{"formula": "Zn2SnSe4", "sg": "I-42m, No. 121", "xc": "DFT-HSE06", "atomic volume [A^3/atom]": 26.2}